Calculated properties

ordered Mg0.5Hg0.5Se0.5Te0.5 in Pmm2, no. 25, neutral Te antisite on the Se site (Te_Se), supercell size: 32 atoms, reference: pure elements by PBEsol -> formation energy 0.4 eV
Ba2SnBi2 in P4/mbm, no. 127, neutral vacancy on the Sn sublattice (V_Sn), supercell size: 30 atoms, reference: pure elements by HSE06 (remark: doubtful: it includes the strain energy of another functional's geometry) -> formation energy 0.1 eV
ordered Hf0.75Zr0.25O2 in Pmm2, no. 25, neutral Zr interstitial (Zr_i), supercell size: 24 atoms, reference: pure elements by r²SCAN -> formation energy 4.1 eV
MgInBi in Pnma, no. 62, neutral Bi antisite on the In site (Bi_In), supercell size: 24 atoms, reference: pure elements by PBEsol -> formation energy 0.4 eV
CaNiGa4 in Pmma, no. 51, neutral vacancy on the Ga sublattice (V_Ga) (next to 2 Ni), supercell size: 24 atoms, reference: pure elements by PET-OMat-S (machine-learned potential) -> formation energy 0.7 eV
NbVO5 in P4/nmm, no. 129, neutral vacancy on the vanadium sublattice (v_V), supercell size: 28 atoms, reference: pure elements by r²SCAN -> formation energy 16.7 eV
RbLi2YCl6 in R-3, no. 148, neutral vacancy on the Li sublattice (V_Li), supercell size: 40 atoms, reference: pure elements by HSE06 (remark: doubtful: it includes the strain energy of another functional's geometry) -> formation energy 5.8 eV
InAl5P2As4 in P3m1, no. 156, neutral Al antisite on the In site (Al_In), supercell size: 48 atoms, reference: pure elements by TM (remark: doubtful: it includes the strain energy of another functional's geometry) -> formation energy -0.7 eV
Mg3InAlO6 in R3m, no. 160, neutral Mg interstitial (Mg_i), supercell size: 33 atoms, reference: pure elements by MACE-MPA-0 (machine-learned potential) -> formation energy 2.0 eV
In2GaAlN4 in Amm2, neutral In vacancy, 32-atom cell, from the pure elements by PBEsol -> formation energy 6.0 eV
Ti2Se3 in P21/m, no. 11, neutral Ti interstitial (Ti_i), selenium-rich, 30 atoms/cell by mBEEF (remark: doubtful: it includes the strain energy of another functional's geometry) -> formation energy 2.6 eV
CaAu7 in Fm-3m, no. 225, neutral Au interstitial (Au_i), calcium-rich, 32 atoms/cell by HSE06 (remark: doubtful: it includes the strain energy of another functional's geometry) -> formation energy 1.9 eV
YRh4Si2 in P42/mnm, neutral Y vacancy, 28-atom cell, from the pure elements by HSE06 (remark: doubtful: it includes the strain energy of another functional's geometry) -> formation energy 5.1 eV
CdSnAsSb in I212121, no. 24, neutral Sb interstitial (Sb_i), supercell size: 32 atoms, reference: pure elements by PBEsol -> formation energy 2.1 eV
ScRhCoSi2 in I-4m2, no. 119, neutral Si antisite on the Co site (Si_Co), supercell size: 25 atoms, reference: pure elements by PBEsol -> formation energy 1.3 eV
SrH4O2I2 in C2/m, no. 12, neutral O interstitial (O_i), supercell size: 27 atoms, reference: pure elements by r²SCAN -> formation energy 0.6 eV